Compound  Space group  System  Functional  Result
tetragonal SrScNiAs2  No. 119  -  DFT-HSE06  energy of formation -1.00 eV/atom
orthorhombic Ba2Cd3AuGe4  No. 21  -  DFT (LDA)  volume 22.7 Å³/atom
orthorhombic Hg4MgS4Te  No. 44  -  DFT-HSE06  volume 26.9 Å³/atom
monoclinic AgBrCl  No. 11  +2% axial strain along [010] at fixed cross-section  r2SCAN+D3(BJ)  lowest optical phonon at the zone centre (negative if imaginary) 29.45 cm⁻¹